First-principles data

crystal; symmetry; case; theory; result; experimental value
BClF8; Amm2, orthorhombic; -; r2SCAN+rVV10; "D_calc 2.78 g/cm3; energy above the convex hull of competing phases 10 meV per atom; cohesive energy 3.10 eV per atom"; -
BiNbO4 (bismuth niobate); C2/c, monoclinic; -; r2SCAN+rVV10; "D_calc 7.78 g/cm3; energy above the convex hull of competing phases 10 meV per atom; cohesive energy 5.80 eV per atom"; BiNbO4 (phase not stated): density 7.297 g/cm³ (from XRD lattice parameters)
CdNi; Cmmm, orthorhombic; spin polarisation off; r²SCAN; "D_calc 9.68 g/cm3; cohesive energy 2.78 eV per atom; N(EF) 0.389 per eV per atom"; -
BaO3Ta; Pm-3m, cubic; -; r²SCAN; "D_calc 8.88 g/cm3; energy above the convex hull of competing phases 39 meV per atom; cohesive energy 6.82 eV per atom; N(EF) 0.23 per eV per atom"; -
F11H4Tm5; P-3m1, trigonal; -; r²SCAN; "D_calc 6.60 g/cm3; energy above the convex hull of competing phases 142 meV per atom"; -
AlLiN8Si3W2; Cm, monoclinic; -; r²SCAN; "D_calc 6.32 g/cm3; energy above the convex hull of competing phases 36 meV per atom; cohesive energy 6.03 eV per atom"; -
Zr4C3Br2; P-3m1; -; r²SCAN; "D_calc 5.99 g/cm3; energy above the convex hull of competing phases 9 meV per atom; cohesive energy 6.59 eV per atom; N(EF) 0.17 per eV per atom"; -
CaCsInS3; Cmcm, orthorhombic; -; optB88-vdW; "D_calc 3.58 g/cm3; energy above the convex hull of competing phases 64 meV per atom"; -
IrOs2Te6; Pbca, orthorhombic; -; r²SCAN; "D_calc 11.03 g/cm3; energy above the convex hull of competing phases 38 meV per atom; cohesive energy 4.28 eV per atom; N(EF) 0.37 per eV per atom"; -
Sc6AlB8O3; P-3m1; -; r²SCAN; "D_calc 3.95 g/cm3; energy above the convex hull of competing phases 123 meV per atom; cohesive energy 6.33 eV per atom; N(EF) 0.22 per eV per atom"; -
B2InIr5Lu2; Cmmm, orthorhombic; -; r²SCAN; "D_calc 16.25 g/cm3; energy above the convex hull of competing phases 142 meV per atom; cohesive energy 6.56 eV per atom; N(EF) 0.43 per eV per atom"; -
MgIr2O6; P321; -; r²SCAN; "D_calc 9.14 g/cm3; energy above the convex hull of competing phases 90 meV per atom; cohesive energy 4.93 eV per atom; N(EF) 0.47 per eV per atom"; -
AsGeTa; P4/nmm, tetragonal; -; r²SCAN; "D_calc 10.74 g/cm3; energy above the convex hull of competing phases 33 meV per atom; cohesive energy 5.29 eV per atom; N(EF) 0.26 per eV per atom"; -
Sn(SO4)2; P-3; -; r2SCAN+rVV10; "D_calc 3.73 g/cm3; energy above the convex hull of competing phases -79 meV per atom; cohesive energy 4.45 eV per atom"; -
CsIn2Sb2; Immm, orthorhombic; -; r2SCAN+rVV10; "D_calc 5.50 g/cm3; cohesive energy 2.73 eV per atom; N(EF) 0.147 per eV per atom"; -
GeIr; P63/mmc, hexagonal; -; r²SCAN; "D_calc 13.60 g/cm3; energy above the convex hull of competing phases 59 meV per atom; cohesive energy 5.78 eV per atom; N(EF) 0.34 per eV per atom"; -
Au3HP4Si4; Cmc21, orthorhombic; -; r²SCAN; "D_calc 5.63 g/cm3; energy above the convex hull of competing phases 27 meV per atom; cohesive energy 3.92 eV per atom"; -
Hg3MoO6; R-3; -; r2SCAN+U; D_calc 8.48 g/cm3; -
Al2O7Te2; P-3m1, trigonal; -; r²SCAN; "D_calc 3.23 g/cm3; energy above the convex hull of competing phases 136 meV per atom; cohesive energy 4.83 eV per atom"; -
GeHRuY; P4/nmm, tetragonal; -; r²SCAN; "D_calc 7.22 g/cm3; energy above the convex hull of competing phases 10 meV per atom; cohesive energy 4.89 eV per atom; N(EF) 0.37 per eV per atom"; -
NaSrTa2O6; R-3; -; PBEsol; "D_calc 7.55 g/cm3; N(EF) 0.17 per eV per atom"; -
ReV; Pm-3m, cubic; -; r²SCAN; "D_calc 14.29 g/cm3; energy above the convex hull of competing phases -61 meV per atom; cohesive energy 6.46 eV per atom; N(EF) 0.43 per eV per atom"; -
AsHgP; I212121, orthorhombic; -; r²SCAN; "D_calc 7.01 g/cm3; energy above the convex hull of competing phases 48 meV per atom; cohesive energy 2.19 eV per atom; N(EF) 0.09 per eV per atom"; -
Co12InMnSn6ZnZr7; Imm2, orthorhombic; -; r²SCAN; "D_calc 8.32 g/cm3; energy above the convex hull of competing phases 71 meV per atom; cohesive energy 4.72 eV per atom; N(EF) 0.28 per eV per atom"; -
AlBa2BiSe2Te3; P21/c, monoclinic; -; r²SCAN; "D_calc 5.55 g/cm3; energy above the convex hull of competing phases 35 meV per atom; cohesive energy 3.77 eV per atom"; -
HgSe2W; P-6m2, hexagonal; -; r2SCAN+rVV10; "D_calc 9.99 g/cm3; energy above the convex hull of competing phases 25 meV per atom; cohesive energy 4.07 eV per atom"; -
ThBeAs2; P21/c; -; r²SCAN; "D_calc 7.53 g/cm3; energy above the convex hull of competing phases 112 meV per atom; cohesive energy 4.74 eV per atom"; -
N6Nb2Zr3; P63/mmc, hexagonal; -; HSE06; "D_calc 6.93 g/cm3; energy above the convex hull of competing phases 71 meV per atom"; -
AgAlCd2S4; I-42m, tetragonal; -; r²SCAN; "D_calc 4.35 g/cm3; energy above the convex hull of competing phases 0 meV per atom; cohesive energy 3.41 eV per atom"; -
FeS8V4; F-43m, cubic; -; r²SCAN; "D_calc 3.67 g/cm3; cohesive energy 4.67 eV per atom; N(EF) 0.323 per eV per atom"; -
FeGeS4Sn2; P1, triclinic; -; r²SCAN; "D_calc 4.96 g/cm3; energy above the convex hull of competing phases 117 meV per atom; cohesive energy 3.71 eV per atom"; -
Ga3Li; P42/mnm, tetragonal; -; PBEsol; "D_calc 5.23 g/cm3; energy above the convex hull of competing phases 213 meV per atom; N(EF) 0.38 per eV per atom"; -